Calculated properties

| formula | symmetry | system | theory | remark | result |
|---|---|---|---|---|---|
| gaseous iodine pentafluoride (IF5) | - | I atom (bonded to 5 F), isolated molecule | RPBE ΔSCF on r2SCAN+rVV10 geometries | - | I 3d5/2 photoelectron peak position on a vacuum-referenced binding-energy scale calibrated with one experimental line 632.93 eV; I 3d5/2 binding energy shift relative to I bonded to H in gas-phase HI 5.37 eV |
| polar orthorhombic (Pca21) HfO2 with uncompensated vacancies on 1.56% of the O sites | - | (001) film at -2% biaxial strain, Hf32O63 cell, single domain, axis 1 the long one and 3 along the polarization as counted from fluorite | r2SCAN | not checked against measurements | elastic modulus C11 465 GPa; elastic modulus C22 422 GPa; elastic modulus C33 430 GPa; elastic modulus C23 152 GPa; elastic modulus C13 141 GPa; elastic modulus C12 200 GPa |
| t-phase HfO2 (P42/nmc) with 18.8% Dy (cation-site basis) and 4.69% compensating O vacancies (O-site basis) | - | stress-free, Hf26Dy6O61 SQS supercell, one configuration | r2SCAN | the same calculation in r2SCAN+rVV10 missed its lab check; the polar phase is strongly distorted; the tetragonal cell is distorted, and is tetragonal only on average; nearer to cubic than to tetragonal | energy above the polar orthorhombic phase (Pca2_1) -49.9 meV per formula unit |
| Cl atom loss from gaseous SiOClBr to form SiOBr | - | - | B2GP-PLYP-D3(BJ)//ωB97X-D3(BJ) | not checked against measurements | 0 K bond dissociation energy 4.18 eV |
| clean Ir(111) surface | - | O atom (bonded to H, and to 2 Ir of the surface) of intact adsorbed OH, adsorption density 0.98 nm⁻² | r2SCAN ΔSCF on r2SCAN+rVV10 geometries | - | Fermi-referenced O 1s XPS binding energy calibrated to a single measured peak 530.66 eV |
| ferroelectric o-phase (Pca21) HfO2 (001) layer between two grounded Zr-terminated ZrN (111) contacts | - | NaCl-type ZrN strained onto a film of 8 cation planes, sharp-interface monodomain model, polarization relative to the cubic CaF₂-type structure | r2SCAN+rVV10 | the same calculation in HSE06 missed its lab check; the electrode is strained by up to 6.9% | n-type Schottky barrier with polarisation pointing away from the interface 1.17 eV; Schottky barrier for electrons ΦBn (P toward the contact) 0.63 eV; Schottky barrier for holes ΦBp (P away from the contact) 3.76 eV; EF − EV at the interface that the polarisation points towards 4.30 eV |
| aqueous GeH(GeH3)2–H + H2O reaction (Ge–H cleavage, germanium cluster model) | - | direct mechanism in pure water, no adduct, 2 extra explicit H2O | r2SCAN-D4/SMD//B3LYP-D4 | this method missed its lab check | ΔG of the reactant complex vs. separated reactants (25 °C) 19.3 kJ mol⁻¹; G(TS) − ΣG(isolated reactants) at 25 °C for Ge–O formation and Ge–H scission with H transfer 203.9 kJ mol⁻¹; Gibbs energy ΔG of the post-reactive complex relative to the reactants at infinite separation (25 °C) 24.8 kJ mol⁻¹ |
| gas-phase DEA pathway from La(SiH3)3 to the fragment anion SiH3⁻ and its neutral counterpart La(SiH3)2 | - | - | ωB97M-V//ωB97X-D3(BJ) | not checked against measurements | thermochemical threshold at 0 K 0.89 eV |
| AlMe3 adsorbed on α-cristobalite SiO2(101) with 4.9 Si-H per nm² | - | molecularly adsorbed at 0.61 per nm² | r2SCAN+rVV10 | - | deformation energy of the surface 0.14 eV; adsorbate deformation energy 0.20 eV; adsorbate-surface interaction energy relative to the deformed fragments -0.92 eV; non-local van der Waals contribution to the adsorption energy -0.30 eV |
| cubic W | Im-3m | O_i, ground-state configuration, O adjacent to 4 W | r2SCAN | - | minimum O-W distance 1.95 Å; distance from O to the nearest ideal W lattice site 1.74 Å |
| amorphous In-Ga-Zn oxide (In:Ga:Zn = 2:1:1) | - | O atom (bonded to 2 In and 1 Zn; 3.71 Å from the defect) at an O vacancy holding one H (charge -1; as H on metal; the missing O was bonded to 3 In and 1 Zn; nearest metals Zn at 1.8 Å, In at 2.2 Å, In at 2.7 Å, In at 2.8 Å and In at 3.4 Å) | HSE06 on r2SCAN geometries | such values missed their lab check; a learned potential made the glass; it may ionize in a larger cell; metals trap two of the electrons, and in HSE06 such forms are almost never as stable as charge +1 | C_Q (e²qQ/h) of ¹⁷O -2.26 MHz |
| tetragonal (P42/nmc) ZrO2 supercell with 6.25 Y atoms per 100 cation sites and 1.56 compensating vacancies per 100 O sites, with the dopants filling consecutive cation planes stacked along [001] of the polar phase | - | Zr30Y2O63 periodic cell, no epitaxial constraint, relaxed lattice | PBEsol | the same calculation in r2SCAN+rVV10 missed its lab check | energy above the polar orthorhombic phase (Pca2_1) -2.5 meV per formula unit |